[r²SCAN+rVV10] C34H32N2O4 in P-1: distance to the next valence band = 0.21 eV
[HSE06 hybrid DFT] Ti3Br7Cl in Cm: sizes of the largest moments within atomic spheres (Ti) = 1.45 μB
[r²SCAN+rVV10] NiSb2Se4 in C2/m: shear modulus = 13.5 GPa, Young's modulus = 35.1 GPa, Poisson ratio = 0.30, density = 5.92 g/cm³, hydrostatic bulk modulus = 24.2 GPa, universal anisotropy index = 6.7
[r2SCAN meta-GGA] Pu3CeNa4S8 in R-3m: site moments (Ce) = 0.99 μB, site moments (Pu) = 4.75 μB
[r2SCAN meta-GGA] Ir2Sm5 in C2/c: mean Bader charge (Sm) = 1.03 e, mean Bader charge (Ir) = -2.58 e
[r²SCAN+U] NiZn2O4 in Imma: site moments (Ni) = 0.60 μB
[r2SCAN meta-GGA] SnSrSiO5 in C2/c: elastic constant (C44) = 12.5 GPa, elastic constant (C55) = 80.5 GPa, elastic constant (C66) = 54.9 GPa, elastic constant (C15) = 42.5 GPa, elastic constant (C25) = 3.0 GPa, elastic constant (C35) = -21.0 GPa
[r2SCAN meta-GGA] HfTi2Ni9 in P4/mmm: field gradient Vzz (Hf) = -0.48 ×10²¹ V/m², field gradient's asymmetry (Hf) = 0.00, quadrupole coupling size (Hf) = 38.9 MHz, highest NQR line (Hf) = 8.34 MHz, field gradient Vzz (Ti) = -0.07 ×10²¹ V/m², field gradient's asymmetry (Ti) = 0.00